First-principles data

crystal, symmetry, system, functional, atomic volume [Å3/atom]
In2AlAs2Sb, P3m1, (0001) plane strained biaxially by -0.8%, MACE-MPA-0 (machine-learned potential), 29.0